According to r2SCAN meta-GGA, a vacant Si site near the interface of SiO2 on 4H-SiC(11-20) (distance to interface 1: 2.3 Å, within 4H-SiC, site coordination: 4 C) (remark: one site in one model; the defect moves or rebonds away from this site; a broken-symmetry spin state; the same calculation in HSE06 missed its lab check) has a defect level (0/-1) above E_V of 4H-SiC of 1.82 eV.